DFT results

RPBE gives Cu diffusion along the Σ3 (111)[1-10] symmetric tilt grain boundary in fcc Ir (remark: the same calculation in r2SCAN missed its lab check) an energy of the substitutional Cu above the most stable state of Cu there of 0.00 eV and an energy of the pair of substitutional Cu and a vacancy on Ir sites above the most stable state of Cu there of 1.32 eV.